First-principles data

Formula  Symmetry  Theory  Result
ordered Y3PTe1.5S0.5  C2/m  r2SCAN+rVV10  wavelength (dip in reflectance) 420 nm; reflectance (dip in reflectance) 24 %
Ba3Al3Si2  Cmcm  r2SCAN meta-GGA  states at the Fermi level per eV per atom of its element (Ba 5d) 0.43; states at the Fermi level per eV per atom of its element (Al 3p) 0.27; states at the Fermi level per eV per atom of its element (Si 3p) 0.11
Pt7Ga3  C2/m  r2SCAN meta-GGA  mean interband ε2 from 800 to 2500 nm 47
PuO2(NO3)  Imm2  r2SCAN+rVV10 shifted to the HSE06 gap  refractive index at long wavelengths 1.78; electronic permittivity 3.18; refractive index at 589 nm 1.82; birefringence at long wavelengths 0.121; birefringence at 589 nm 0.104; Abbe number 26
Mg3Ag2Bi  P4/mmm  r2SCAN meta-GGA  interband ε2 (0.5 eV) 109; interband ε2 (0.75 eV) 89; interband ε2 (1 eV) 52; interband ε2 (1.25 eV) 42; interband ε2 (1.5 eV) 31; interband ε2 (2 eV) 16
C5H5AgO4  P21  r2SCAN + SOC  r2SCAN gap with the coupling 3.53 eV
Li2CrF6  P21/c  r2SCAN+U  quadrupole coupling size (Cr) 41.4 MHz; highest NQR line (Cr) 20.7 MHz
Hf4SnC3  P63/mmc  r2SCAN meta-GGA  interband ε2 (0.5 eV) 25; interband ε2 (0.75 eV) 19; interband ε2 (1 eV) 27; interband ε2 (1.25 eV) 27; interband ε2 (1.5 eV) 22; interband ε2 (2 eV) 19
KLaVS4  P-1  HSE06 hybrid DFT  calculated band gap 1.74 eV
Ag4TiSe4  I-42m  r2SCAN+rVV10  hole mass (in the ab plane) 0.95 m_e
NbCoPt2  P4/mmm  r2SCAN meta-GGA  states at the Fermi level 0.50 per eV per atom
AlTiTaO6  P-31c  r2SCAN shifted to the HSE06 gap  refractive index at long wavelengths 2.22; electronic permittivity 4.94; refractive index at 589 nm 2.30; birefringence at long wavelengths 0.001; birefringence at 589 nm 0.013; Abbe number 23